DFT results

transition-state theory with Eckart tunneling on PW6B95-D3(BJ)//ωB97X-D3(BJ) predicts that the gas-phase proton-transfer reaction TaBr₄I + HI → TaBr₃I₂ + HBr (remark: the same calculation in ωB97M-V missed its lab check on rates) has a log10 of the high-pressure-limit rate constant (cm³ molecule⁻¹ s⁻¹) at 100 °C of -16.2, a log10 of the high-pressure-limit rate constant (cm³ molecule⁻¹ s⁻¹) at 200 °C of -15.7, a log10 of the high-pressure-limit rate constant (cm³ molecule⁻¹ s⁻¹) at 300 °C of -15.4 and a log10 of the high-pressure-limit rate constant (cm³ molecule⁻¹ s⁻¹) at 400 °C of -15.1.
transition-state theory with Eckart tunneling on ωB97M-V//ωB97X-D3(BJ) predicts that the gas-phase silylation Ru(Me-amd)2(CO)2 + SiH2Cl2 → Ru(Me-amd)(SiHCl2)(CO)2 + HMe-amd (HMe-amd: N,N'-dimethylacetamidine, Me-amd: N,N'-dimethylacetamidinate) (remark: not checked against measurements; part of the path wasn't followed, so the barrier may be higher) has a log10 of the high-pressure-limit rate constant (cm³ molecule⁻¹ s⁻¹) at 100 °C of -23.8, a log10 of the high-pressure-limit rate constant (cm³ molecule⁻¹ s⁻¹) at 200 °C of -22.3, a log10 of the high-pressure-limit rate constant (cm³ molecule⁻¹ s⁻¹) at 300 °C of -21.2 and a log10 of the high-pressure-limit rate constant (cm³ molecule⁻¹ s⁻¹) at 400 °C of -20.4.
transition-state theory with Eckart tunneling on ωB97M-V//ωB97X-D3(BJ) predicts that the gas-phase abstraction SnCl2 + CH3 → SnCl + CH3Cl has a log10 of the high-pressure-limit rate constant (cm³ molecule⁻¹ s⁻¹) at 100 °C of -23.2, a log10 of the high-pressure-limit rate constant (cm³ molecule⁻¹ s⁻¹) at 200 °C of -21.0, a log10 of the high-pressure-limit rate constant (cm³ molecule⁻¹ s⁻¹) at 300 °C of -19.5 and a log10 of the high-pressure-limit rate constant (cm³ molecule⁻¹ s⁻¹) at 400 °C of -18.4.
transition-state theory with Eckart tunneling on PBE0-D3(BJ)//ωB97X-D3(BJ) predicts that the gas-phase ligand exchange HfH2(CH3O)2 + SiH4 → HfH3(CH3O) + SiH3OCH3 (remark: not checked against measurements) has a log10 of the high-pressure-limit rate constant (cm³ molecule⁻¹ s⁻¹) at 100 °C of -26.5, a log10 of the high-pressure-limit rate constant (cm³ molecule⁻¹ s⁻¹) at 200 °C of -22.7, a log10 of the high-pressure-limit rate constant (cm³ molecule⁻¹ s⁻¹) at 300 °C of -20.3 and a log10 of the high-pressure-limit rate constant (cm³ molecule⁻¹ s⁻¹) at 400 °C of -18.9.
transition-state theory with Eckart tunneling on ωB97M-V//ωB97X-D3(BJ) predicts that the gas-phase abstraction Ru(cod)(CO)3 + CH3 → Ru(cyclo[CH2CH2CHCHCH2CHCHCH])(CO)3 + CH4 (cod: 1,5-cyclooctadiene) (remark: not checked against measurements) has a log10 of the high-pressure-limit rate constant (cm³ molecule⁻¹ s⁻¹) at 100 °C of -17.4, a log10 of the high-pressure-limit rate constant (cm³ molecule⁻¹ s⁻¹) at 200 °C of -16.6, a log10 of the high-pressure-limit rate constant (cm³ molecule⁻¹ s⁻¹) at 300 °C of -16.0 and a log10 of the high-pressure-limit rate constant (cm³ molecule⁻¹ s⁻¹) at 400 °C of -15.6.
transition-state theory with Eckart tunneling on PBE0-D3(BJ)//ωB97X-D3(BJ) gives the gas-phase abstraction Ti(CH3)2Cp2 + CH3 → Ti(CH2)(CH3)Cp2 + CH4 (remark: not checked against measurements) a log10 of the high-pressure-limit rate constant (cm³ molecule⁻¹ s⁻¹) at 100 °C of -16.3, a log10 of the high-pressure-limit rate constant (cm³ molecule⁻¹ s⁻¹) at 200 °C of -15.7, a log10 of the high-pressure-limit rate constant (cm³ molecule⁻¹ s⁻¹) at 300 °C of -15.3 and a log10 of the high-pressure-limit rate constant (cm³ molecule⁻¹ s⁻¹) at 400 °C of -14.9.
transition-state theory with Eckart tunneling on PBE0-D3(BJ)//ωB97X-D3(BJ) gives the gas-phase oxidative addition Rh(EtCp) + CH3OH → RhH(CH3O)(EtCp) (remark: the same calculation in ωB97M-V missed its lab check on rates; needs a change of spin, so may be far slower; another path, which needs no crossing of spins, may set the rate; may be far slower at low pressure) a base-10 logarithm of the bimolecular rate constant in cm³ molecule⁻¹ s⁻¹ for the singlet path at 100 °C in the high-pressure limit of -15.9, a base-10 logarithm of the bimolecular rate constant in cm³ molecule⁻¹ s⁻¹ for the singlet path at 200 °C in the high-pressure limit of -15.9, a base-10 logarithm of the bimolecular rate constant in cm³ molecule⁻¹ s⁻¹ for the singlet path at 300 °C in the high-pressure limit of -15.8 and a base-10 logarithm of the bimolecular rate constant in cm³ molecule⁻¹ s⁻¹ for the singlet path at 400 °C in the high-pressure limit of -15.8.
transition-state theory with Eckart tunneling on PW6B95-D3(BJ)//ωB97X-D3(BJ) gives the gas-phase ligand exchange InH2(CH3) + SiH4 → InH3 + SiH3CH3 (remark: not checked against measurements) a log10 of the high-pressure-limit rate constant (cm³ molecule⁻¹ s⁻¹) at 100 °C of -31.0, a log10 of the high-pressure-limit rate constant (cm³ molecule⁻¹ s⁻¹) at 200 °C of -27.2, a log10 of the high-pressure-limit rate constant (cm³ molecule⁻¹ s⁻¹) at 300 °C of -24.8 and a log10 of the high-pressure-limit rate constant (cm³ molecule⁻¹ s⁻¹) at 400 °C of -23.0.
transition-state theory with Eckart tunneling on PBE0-D3(BJ)//ωB97X-D3(BJ) gives the gas-phase ligand exchange between Ir(hfac)(CO)₂ and AlCl₃ yielding IrCl(CO)₂ and Al(hfac)Cl₂ (hfac: hexafluoroacetylacetonate) (remark: not checked against measurements; overstated, as the saddle lies below the reactants) a log10 of the high-pressure-limit rate constant (cm³ molecule⁻¹ s⁻¹) at 100 °C of -10.1, a log10 of the high-pressure-limit rate constant (cm³ molecule⁻¹ s⁻¹) at 200 °C of -11.2, a log10 of the high-pressure-limit rate constant (cm³ molecule⁻¹ s⁻¹) at 300 °C of -12.1 and a log10 of the high-pressure-limit rate constant (cm³ molecule⁻¹ s⁻¹) at 400 °C of -12.6.
transition-state theory with Eckart tunneling on r2SCAN-D4//ωB97X-D3(BJ) gives the addition reaction RuOF₄ + HI → Ru(OH)F₄I in the gas phase (remark: not checked against measurements; spin-contaminated; needs a change of spin, so may be far slower; may be far slower at low pressure; a path in another spin may be far faster) a base-10 logarithm of the bimolecular rate constant in cm³ molecule⁻¹ s⁻¹ for the singlet path at 100 °C in the high-pressure limit of -23.5, a base-10 logarithm of the bimolecular rate constant in cm³ molecule⁻¹ s⁻¹ for the singlet path at 200 °C in the high-pressure limit of -21.4, a base-10 logarithm of the bimolecular rate constant in cm³ molecule⁻¹ s⁻¹ for the singlet path at 300 °C in the high-pressure limit of -19.9 and a base-10 logarithm of the bimolecular rate constant in cm³ molecule⁻¹ s⁻¹ for the singlet path at 400 °C in the high-pressure limit of -18.8.
transition-state theory with Eckart tunneling on r2SCAN-D4//ωB97X-D3(BJ) gives Cu(acac) + Si₂H₆ → Cu(SiH₃)₂(acac) (oxidative addition, gas phase) (acac: acetylacetonate) (remark: the same calculation in ωB97M-V missed its lab check on rates; in ωB97M-V at 300 °C it's limited by collisions, so only an upper bound; overstated, as the saddle lies below the reactants; may be far slower at low pressure) a log10 of the high-pressure-limit rate constant (cm³ molecule⁻¹ s⁻¹) at 100 °C of -9.5, a log10 of the high-pressure-limit rate constant (cm³ molecule⁻¹ s⁻¹) at 200 °C of -9.4, a log10 of the high-pressure-limit rate constant (cm³ molecule⁻¹ s⁻¹) at 300 °C of -9.4 and a log10 of the high-pressure-limit rate constant (cm³ molecule⁻¹ s⁻¹) at 400 °C of -9.4.
transition-state theory with Eckart tunneling on PW6B95-D3(BJ)//ωB97X-D3(BJ) predicts that the gas-phase ligand exchange MoO2Br2 + GeH4 → MoH(O)2Br + GeH3Br (remark: not checked against measurements) has a log10 of the high-pressure-limit rate constant (cm³ molecule⁻¹ s⁻¹) at 100 °C of -29.8, a log10 of the high-pressure-limit rate constant (cm³ molecule⁻¹ s⁻¹) at 200 °C of -26.3, a log10 of the high-pressure-limit rate constant (cm³ molecule⁻¹ s⁻¹) at 300 °C of -24.0 and a log10 of the high-pressure-limit rate constant (cm³ molecule⁻¹ s⁻¹) at 400 °C of -22.4.
transition-state theory with Eckart tunneling on PBE0-D3(BJ)//ωB97X-D3(BJ) predicts that the gas-phase reaction Rh(C5H4CH3)(C6H8) + HCOOH → Rh(HCOO)(C6H8) + C5H5CH3 (MeCpH: 1-methylcyclopentadiene, chd: 1,3-cyclohexadiene) (remark: the same calculation in ωB97M-V missed its lab check on rates) has a log10 of the high-pressure-limit rate constant (cm³ molecule⁻¹ s⁻¹) at 100 °C of -29.7, a log10 of the high-pressure-limit rate constant (cm³ molecule⁻¹ s⁻¹) at 200 °C of -26.6, a log10 of the high-pressure-limit rate constant (cm³ molecule⁻¹ s⁻¹) at 300 °C of -24.5 and a log10 of the high-pressure-limit rate constant (cm³ molecule⁻¹ s⁻¹) at 400 °C of -23.1.
transition-state theory with Eckart tunneling on PW6B95-D3(BJ)//ωB97X-D3(BJ) gives the gas-phase ligand exchange TiF4 + SiCl(CH3)3 → TiClF3 + SiF(CH3)3 (remark: not checked against measurements) a log10 of the high-pressure-limit rate constant (cm³ molecule⁻¹ s⁻¹) at 100 °C of -24.4, a log10 of the high-pressure-limit rate constant (cm³ molecule⁻¹ s⁻¹) at 200 °C of -22.4, a log10 of the high-pressure-limit rate constant (cm³ molecule⁻¹ s⁻¹) at 300 °C of -21.1 and a log10 of the high-pressure-limit rate constant (cm³ molecule⁻¹ s⁻¹) at 400 °C of -20.1.
transition-state theory with Eckart tunneling on ωB97M-V//ωB97X-D3(BJ) predicts that the gas-phase protolysis PtF6 + HI → PtF5I + HF (remark: this method missed its lab check on rates; in ωB97M-V at 300 °C it's limited by collisions, so only an upper bound; one step's saddle wasn't found in DFT; overstated, as the saddle lies below the reactants; strong spin-orbit coupling is left out) has a log10 of the high-pressure-limit rate constant (cm³ molecule⁻¹ s⁻¹) at 100 °C of -9.6, a log10 of the high-pressure-limit rate constant (cm³ molecule⁻¹ s⁻¹) at 200 °C of -9.6, a log10 of the high-pressure-limit rate constant (cm³ molecule⁻¹ s⁻¹) at 300 °C of -9.5 and a log10 of the high-pressure-limit rate constant (cm³ molecule⁻¹ s⁻¹) at 400 °C of -9.5.
transition-state theory with Eckart tunneling on PBE0-D3(BJ)//ωB97X-D3(BJ) gives the gas-phase proton-transfer reaction BHCl₂ + H₂ → BH₂Cl + HCl (remark: the same calculation in ωB97M-V missed its lab check on rates) a log10 of the high-pressure-limit rate constant (cm³ molecule⁻¹ s⁻¹) at 100 °C of -29.1, a log10 of the high-pressure-limit rate constant (cm³ molecule⁻¹ s⁻¹) at 200 °C of -25.4, a log10 of the high-pressure-limit rate constant (cm³ molecule⁻¹ s⁻¹) at 300 °C of -23.0 and a log10 of the high-pressure-limit rate constant (cm³ molecule⁻¹ s⁻¹) at 400 °C of -21.3.